Simulation summary

Crystal & Symmetry & Functional & Remark & Pugh's ratio B/G & Longitudinal sound velocity vL [km s⁻¹] & Shear sound velocity [km s⁻¹] & Mean sound speed [km s⁻¹] & Debye temperature TD [K] & Lower limit of lattice thermal conductivity [W/m-K] \\
\hline
Sr2Sb2O5 & Pnma & r2SCAN & - & 1.77 & 4.13 & 2.34 & 2.61 & 294 & 0.71 \\
In2O(PO4) & P-1 & r2SCAN & - & 1.89 & 5.45 & 3.04 & 3.38 & 433 & 1.2 \\
CoNiAl2 & P4/mmm & r2SCAN & metallic, and in good metals electrons carry most of the heat & 1.69 & 7.20 & 4.14 & 4.60 & 604 & 1.7 \\
Ba4CaCu3O9 & Pm-3n & r2SCAN & metallic, and in good metals electrons carry most of the heat & 2.03 & 5.44 & 2.96 & 3.30 & 396 & 1.0 \\
ZrNi2Pt & Cmcm & r2SCAN & metallic, and in good metals electrons carry most of the heat & 2.54 & 5.11 & 2.60 & 2.91 & 359 & 0.98 \\
Cd2Zn2TeSe3 & C2 & r2SCAN+rVV10 & - & 2.81 & 3.86 & 1.90 & 2.13 & 212 & 0.48 \\
double perovskite NaPr2IrO6 & - & r2SCAN & - & 2.24 & 5.11 & 2.71 & 3.02 & 382 & 1.1 \\
Zr3NiAl2C & Fd-3m & r2SCAN & metallic, and in good metals electrons carry most of the heat & 1.45 & 7.08 & 4.24 & 4.69 & 556 & 1.4 \\
CHCuN7 & P212121 & r2SCAN+rVV10 & - & 1.60 & 4.46 & 2.61 & 2.89 & 378 & 1.0 \\
PtAu2Ga6 & Immm & r2SCAN & metallic, and in good metals electrons carry most of the heat & 4.68 & 3.39 & 1.38 & 1.56 & 176 & 0.49 \\
Ba3SrB24 & P4/mmm & r2SCAN & metallic, and in good metals electrons carry most of the heat & 1.13 & 8.95 & 5.70 & 6.27 & 840 & 2.3 \\
Ca2Ag3RuO6 & C2/m & r2SCAN & - & 3.46 & 5.05 & 2.31 & 2.60 & 314 & 0.89 \\